compound	symmetry	case	functional	result
Al2CS	I-42d	-	DFT (r2SCAN)	density 2.67 g/cm3; decomposition energy ΔE_d (compound minus competing phases) -23 meV per atom; cohesive energy of the solid 5.16 eV per atom
rock-salt SrTe	Fm-3m	-	r²SCAN+rVV10	magnetic moment per atom 0.00 μB per atom
ZnSc2O4	C2/m, No. 12	-	r²SCANh	static dielectric constant κ 15.5
CaMn3Al9	C2/m, No. 12	-	DFT (r2SCAN)	density 3.57 g/cm3; decomposition energy ΔE_d (compound minus competing phases) 3 meV per atom; cohesive energy of the solid 3.66 eV per atom; D(E_F) 0.39 per eV per atom
calcium magnesium nitride	P-3m1, No. 164	-	G0W0@r²SCAN, before the exciton	calculated G0W0 band gap without excitonic effects 3.77 eV
MAX-phase Ta2GaC	-	-	Eliashberg theory (on r²SCAN's linear response, with PBEsol's spin-orbit correction)	Sommerfeld coefficient γ (r2SCAN, SOC-corrected where applicable) 5.76 mJ/(mol K²); r2SCAN superconducting critical temperature from the anisotropic Eliashberg equations with any spin–orbit coupling (SOC) correction applied 1.1 K; λ 0.47; superconducting transition temperature from isotropic Eliashberg theory 1.0 K; clean-limit London penetration depth (r2SCAN, with any spin-orbit correction) 49 nm; r2SCAN superconducting coherence length in the clean limit, including any spin-orbit correction 495 nm
LN-type zinc metastannate	-	-	DFT (PBEsol)	bulk modulus 183 GPa
BaNb5O8	P4/m	-	G0W0@r²SCAN	G0W0/r2SCAN relative band narrowing at E_F -3 %; r2SCAN+G0W0 occupied QP bandwidth 8.16 eV; Z(E_F) from r2SCAN-based G0W0 0.637
Mg2In2S5	P-3m1, No. 164	carriers: holes, per-atom: 0.05	DFT (PBEsol)	superconducting transition temperature at a doping of 0.05 holes per atom 0.7 K; superconducting transition temperature from anisotropic theory with 0.05 holes per atom 0.8 K; λ at 0.05 holes/atom 0.45; ω_log at 0.05 holes/atom 10.6 meV
MgZn2Se3	Cc, No. 9	-	hybrid DFT (HSE06)	calculated smallest direct gap 2.73 eV; density 4.48 g/cm3; decomposition energy ΔE_d (compound minus competing phases) 11 meV per atom
(102) BeCdSn2Sb4 surface	I-42m, No. 121	-	r²SCAN+rVV10	γ_surf 0.66 J/m^2
ordered Mg0.5Cd0.5Te	P-4m2, No. 115	-	r²SCAN+rVV10 with independent particles and HSE06's gap, at long wavelengths	zero-frequency birefringence at the independent-particle level 0.001; static refractive index in the independent-particle approximation 2.46
chalcopyrite silver gallium telluride	-	-	HSEsol	magnetic moment per atom 0.00 μB per atom
bismuth tungstate	Aea2, No. 41	-	hybrid DFT (HSE06)	calculated smallest direct gap 3.14 eV
(001) Ca2InN surface	Cmcm, No. 63	-	DFT (r2SCAN)	γ_surf 0.69 J/m^2
Sr2Sn	Pnma	-	r²SCAN+rVV10	magnetic moment per atom 0.00 μB per atom